DFT results

BeInAlTe4 [I-4] by r2SCAN+rVV10 -> E_f -0.48 eV per atom
LuHgSeI [#63] by DFT-HSE06 -> calculated E_g (direct) 1.54 eV
Bi3SCl7 [P3m1] by r2SCAN+rVV10 -> ρ_calc 4.57 g/cm^3, energy relative to competing phases 36 meV/atom, cohesive energy 2.89 eV per atom
RbTl3I4 [#221] by G0W0 from r2SCAN (with r2SCAN's spin-orbit coupling added) -> minimum vertical band gap from one-shot GW with spin-orbit coupling 3.20 eV, calculated offset of the smallest direct gap above the band gap in G0W0 with SOC 0.00 eV